Computed values

Ar transport along the coincidence interface of Rh(111) with α-Al2O3(0001), Al-terminated, 3:1 coincidence cell, rotation angle 30°, Al2O3 strained by -2.2% and -2.2% by r2SCAN meta-GGA (remark: this method missed its lab check; an idealized interface; the cell's two interfaces act on each other across the thin layer) => migration barrier of the pair of substitutional Ar and a vacancy on Rh sites (along [-101]) 2.37 eV, migration barrier of the pair of substitutional Ar and a vacancy on Rh sites (along [1-21]) 2.37 eV